Calculated properties

* TiAl₂ [Cmmm], titanium atoms randomly occupying aluminum lattice sites, 6.2 per 100 lattice sites, i.e. 9% of the Al sublattice, ferromagnetic initialization, static lattice, directionally averaged, two-current model: LDA + Kubo-Greenwood on PBEsol geometries (remark: spin mixing could raise it; relaxed without spin) residual electrical resistivity 133 μΩ cm, residual electrical resistivity normalized by defect concentration 21 μΩ cm per % of sites
* rutile TiO2 [P42/mnm], Ru on Ti's site, net spin 1 μB at charge -1 and 0 μB at charge -2: r²SCAN (remark: depends on the cell's size; such energies were too low in their lab check) vertical defect-to-conduction-band transition energy, initial charge -2 0.76 eV